{"formula": "orthorhombic Rb5O2Br", "sg": "Cmcm", "xc": "r2SCAN+rVV10", "energy above hull (E_hull) [meV per atom]": 55, "cohesive energy [eV atom⁻¹]": 2.71, "ρ [g/cm³]": 3.60}
{"formula": "C5H4ClNO2", "sg": "P21/c", "xc": "r2SCAN+rVV10", "energy above hull (E_hull) [meV per atom]": 490, "cohesive energy [eV atom⁻¹]": 4.75, "ρ [g/cm³]": 1.74}